First-principles data

When Zn2SbAs3 in P21/c is calculated with the learned potential PET-MAD, at its own relaxed structure and not DFT's, the volume V after geometry optimisation with a machine-learned force field is 24.92 Å³/atom, the MLFF-predicted E_form after MLFF relaxation is -0.153 eV/atom and the machine-learned force field energy above the hull of competing phases at MLFF-optimised geometries is 35 meV/atom.

When LiMnSe₂ in P3̄1m, no. 162 is calculated with r2SCAN, the magnetic moment is 1.00 μB/atom.

When Sr₂₇Se₂₀S₆ in R3̄m, no. 166 is calculated with r²SCANh, the weight loss as selenium in the first decomposition step is 38.2 %.

We ran r2SCAN on Mn₃CH in C2, no. 5 and found that its magnetic moment is 0.00 μB/atom.

When Mn₂₃Be₆ in R3m, no. 160 is calculated with r2SCAN, the E_form is 0.00 eV/atom.

We ran PBEsol+DMFT at 600 K on CuBe2O3 in P42/mmc (double counting: following, bands: pbesol, kelvin: 600) and found that its DMFT magnetic-ion character of the band-edge states (lesser of the two edge values, 0 if there is no gap or a broad band defines it) is 37 %.

When Rh₃Pt₅Zn₄ in P4/mmm, no. 123 is calculated with r2SCAN, the weight loss as zinc in the first decomposition step is 6.5 %.

When Si₂Se₃ in R3̄, no. 148 is calculated with r²SCAN+rVV10, the E_form is -0.44 eV/atom.

We ran r²SCAN+rVV10 on Fe₃CoRh₂ in P3̄m1, no. 164 and found that its calculated band gap is 0.00 eV.

We ran r²SCAN+U on the (100) surface of R-manganese dioxide and found that its VBM depth below vacuum is 7.43 eV.

When NbBe₁₂ in Cmcm, no. 63 is calculated with r2SCAN, the magnetic moment is 0.00 μB/atom.

We ran HSE06+D3 on ScSn₂SbS₆ in P1, no. 1 and found that its calculated minimum direct band gap is 1.54 eV and its mass per unit volume is 4.45 g/cm³.